{"compound": "C26H24N6O4", "space_group": "P-1, triclinic", "method": "r2SCAN+rVV10", "hole mass (at 9° from the normal to the bc plane) [m_e]": 9.6, "hole mass (at 3° from b) [m_e]": 24}